Simulation summary

Within MACE-MPA-0 (machine-learned potential), Ti2CrIr2CuGa2 [P-4m2] (P-4m2-type order, 100% pairs of dissimilar atoms) is found to have an average volume per atom of 14.2 Å^3/atom.

LiZrRhSi [F-43m] was studied in WC, where its average volume per atom equals 14.4 Å^3/atom.

Within DD-r2SCANH, C18H4Cl4N4S4 [P-1] (under an applied pressure of 0.5 GPa) (remark: doubtful: the k-mesh, or the interpolation on it, may be too coarse) is found to have a calculated E_g of 2.30 eV.

Within PBEsol, In4Ga3AlAs8 [P-4m2] (remark: doubtful) is found to have a reflectance (589 nm) of 41.04 %, a 589 nm refractive index of 4.217, an Im(ñ) at 589 nm of 1.180 and a 193 nm refractive index of 0.928.